cubic Li₃W₄O₁₂ (space group Im3̄m) by GGA-PBEsol => volumetric mass density 6.948 g/cm3, mean nearest-neighbour distance 2.041 angstrom, lattice parameter a 7.681 angstrom, ⟨dNN⟩ (Li site, 12-fold coordination) 2.706 angstrom
monoclinic ordered Sn₀.₁Si₀.₄Ge₀.₅ (space group Cm), under uniaxial strain of +0.8% in the [001] direction by PET-OMAD-S (machine-learned potential) => cell volume per atom 23 Å^3/atom
tetragonal LaH₂F (space group P4/mmm) by revTPSS => directional harmonic mean hole mass ⟨1/mh*⟩⁻¹ 0.714 m₀
cubic Cs₂InAlCl₆ (space group Fm3̄m) by GGA-PBEsol => volumetric mass density 3.461 g/cm3, mean nearest-neighbour distance 2.682 angstrom, lattice parameter a 10.60 angstrom, average distance from the Cl site to its first coordination shell 2.333 angstrom